Calculated properties

Formula & System & Method & Remark & Result \\
\hline
a parallel bilayer of PtS2 on GaS in AbbA CaB stacking & sites lettered from the bottom, anions in capitals, strained to a common lattice & optB86b-vdW & not checked against measurements; sensitive to the choice of valence shells & E_rel vs. AbbA BcA stacking 3.56 meV per unit cell; interlayer gap Δz between the interfacial atomic planes 3.006 Å \\
parallel bilayer of PtSe2 on GaSe in AbbA AbC stacking & sites lettered from the bottom, anions in capitals, strained to a common lattice & HSE06-D3(BJ) on r2SCAN+rVV10 geometries & not checked against measurements; sensitive to the layer spacing, which this method didn't relax & E_rel vs. AbbA BcA stacking 140.48 meV per unit cell \\
a parallel bilayer of CdBr2 on InSe in AbbA CaB stacking & sites lettered from the bottom, anions in capitals, strained to a common lattice & r2SCAN+rVV10 & not checked against measurements & E_rel vs. AbbA BcA stacking 0.08 meV per unit cell; interlayer gap Δz between the interfacial atomic planes 3.171 Å; potential step (top vacuum minus bottom vacuum) 69.9 mV; ω_shear (rigid layers) 12.9 cm^-1; layer-breathing phonon frequency with the layers treated as rigid 24.0 cm^-1; 2D electron density lost by the bottom layer to the top layer -1.98 ×10¹² cm⁻² \\
a parallel bilayer of ZrSe2 on GaSe with its upper layer shifted 1/6 of the cell's long diagonal from AbbA AbC stacking & sites lettered from the bottom, anions in capitals, strained to a common lattice, AbbA BcA is at 1/3 & r2SCAN+rVV10 & not checked against measurements & E_rel vs. AbbA BcA stacking 47.47 meV per unit cell; interlayer gap Δz between the interfacial atomic planes 3.535 Å; potential step (top vacuum minus bottom vacuum) -130.1 mV \\